## WIr4 in I4/m, on the lattice of WAu4
hybrid DFT (HSE06) results
calculated E_gap: 0.00 eV